Calculated properties

1. Ca+Si co-substituted GaN in the zinc blende structure (cation site fractions: Ca 25%, Si 25%), stress-free, Ga₂₄Ca₁₂Si₁₂N₄₈ SQS supercell, one configuration: DFT (LDA) (remark: not checked against measurements) lattice constant a 4.544 Å
2. amorphous InGaZnO₄ with a low mass density of 5.53 g cm⁻³, O atom (bonded to 3 Ga; 2.59 Å from the defect) at an O vacancy holding two H (charge +2; as one H on metal and a hydroxyl; the missing O was bonded to 1 In, 1 Ga and 1 Zn; nearest metals Zn at 1.9 Å, In at 2.1 Å, Ga at 2.7 Å, Zn at 3.4 Å and Zn at 3.4 Å): DFT-r2SCAN (remark: not checked against measurements; a learned potential made the glass; without the cell's charged background, about 0.2 eV higher per unit of positive charge; with the core hole its sign may differ) initial-state O 1s binding-energy shift (relative to its element's mean in the defect-free film) 0.54 eV, initial-state O 1s binding-energy shift (relative to the same atom without the defect) 0.14 eV
3. diamond cubic Si in Fd-3m, Re on Si's site, charge 0, spin 1/2, about D2d symmetry, nucleus: Si with 3 Si at 2.36 to 2.37 Å and 1 Re at 2.37 Å, 2.37 Å from the atom with the most spin, mean of 4 alike: DD-PBE0 on HSE06 geometries (remark: a mean over unlike nuclei or directions) net spin on the atom (in its Voronoi cell) 0.007 electrons
4. 4H-SiC in P63mc, N on C's site next to O on C's site, 4H polytype, charge 0, spin 1/2, on the hexagonal site of C and the quasi-cubic site of C, about Cs symmetry, nucleus: O with 2 Si at 1.66 Å, part of the defect, 2.4 Å from the atom with the most spin: r²SCAN on HSE06 geometries (remark: this charge is never the stable one) quadrupole coupling eQVzz/h of ¹⁷O -5.35 MHz, net spin on the atom (in its Voronoi cell) 0.084 electrons
5. amorphous Al₂O₃ with 7.2 OH groups/nm², F atom (bonded to Ta; one of 4 alike) of intact adsorbed TaF5, coverage = 0.90/nm2: HSE06 ΔSCF on r²SCAN+rVV10 geometries (remark: not checked against measurements; one small patch, and a learned potential made the glass; the surface is metastable, as it has a lower form; a bond of the surface opens) core-level F 1s binding-energy shift (relative to F bonded to Ta in gaseous TaF5, 1.88 Å from its heavy neighbour) -3.07 eV
6. 3-layer MoS₂ with AbA BaB AbA stacking, site order: bottom to top, uppercase = anion: DFT (LDA) (remark: not checked against measurements) spacing between the facing atomic planes of layers 1 and 2 (from the bottom) 2.927 Å, spacing between the facing atomic planes of layers 2 and 3 (from the bottom) 2.927 Å
7. disordered RuO2 layer on Ru(0001), with 3.8 OH per nm² (a model of ruthenium's native oxide), reaction [C4H9S]* + Ru(tmm)(CO)3 → [C4H9S]Ru(tmm)(CO)2* + CO (Ru(tmm)(CO)3 = tricarbonyl(trimethylenemethane)ruthenium) at a full inhibitor layer of butanethiol (bound by BuSH + OH* → C4H9S* + H2O; 3.8 per nm²), less one molecule per cell,, 1.57 nm² cell: r²SCAN+rVV10 (remark: not checked against measurements; its electronic state is in doubt; one patch of a glass that a learned potential made; the reference layer relaxed to a lower form) reaction energy (from the separated reactants to the adsorbed products) 0.68 eV, reaction energy (from the separated reactants to the separated products) 0.94 eV
8. the reaction Zn(C2H5)2(g) + MoO2Br2(g) → Mo(s) + ZnBr2(g) + C2H6(g) + 2 CO(g) + 2 H2(g): r²SCAN+rVV10//rev-vdW-DF2 (remark: this method missed its lab check, putting depositions too far uphill) electronic reaction energy 2.12 eV, reaction free energy with each gas at 1 bar (200 °C) -0.76 eV, reaction free energy with each gas at 1 bar (300 °C) -1.27 eV, reaction free energy with each gas at 1 bar (400 °C) -1.77 eV